Computed values

Q: What does DD-PBE0 on HSE06 geometries give for Ir on Ga's site in zinc-blende GaAs [F-43m] (charge +1, spin 1/2, about C3v symmetry, nucleus: As with 4 Ga at 2.45 to 2.46 Å, 6.22 Å from the atom with the most spin, mean of 3 alike) (remark: sensitive to the k-mesh; the isotropic part lacks core polarization)?
A: The A_iso(⁷⁵As) is 43.5 MHz and the axial hyperfine interaction parameter b for ⁷⁵As (where A∥ = a + 2b) is 5.85 MHz.